{"formula": "bare Mo(110) slab", "case": "MoO2Cl2 adsorbed on a full inhibitor layer of hexamethyldisilazane (bound by SiMe3(NHSiMe3) → SiC3H10N* + SiC3H9*; 1.3 per nm²), 1.54 nm² surface unit cell", "xc": "r2SCAN+rVV10", "remark": "the adsorbed precursor is ionized, so this holds only at about one per cell", "shortest distance from the molecule's Mo to an inhibitor's H [Å]": 3.11, "height of the precursor's Mo above the undisturbed layer's top heavy atom [Å]": 1.7, "net Bader charge of the adsorbed molecule [e]": -0.43}
{"formula": "clean TiN(100)", "case": "MoOF4 adsorbed on a full inhibitor layer of aniline (bound by aniline → C6H6N* + ½ H2; 4.5 per nm²), 1.78 nm² surface unit cell", "xc": "r2SCAN+rVV10", "remark": "the adsorbed precursor is ionized, so this holds only at about one per cell", "shortest distance from the molecule's Mo to an inhibitor's H [Å]": 2.99, "height of the precursor's Mo above the undisturbed layer's top heavy atom [Å]": 2.9, "net Bader charge of the adsorbed molecule [e]": -0.52}